r2SCAN+rVV10 run on fluorinated (0001)-oriented α-Al2O3 slab with 15.3 F atoms per nm² in bridging positions, O atom (bonded to F and 2 Al of the surface) of reacted atomic O (turned into FO (with F from the slab, on Al)), coverage = 0.73/nm2 (remark: other products may be lower) finished: bond length O-F (to the surface) = 1.43 Å, shortest bond length O-Al (to the surface) = 1.83 Å, longest bond length O-Al (to the surface) = 1.93 Å, height above the adsorbate-free surface's top heavy atom = 0.0 Å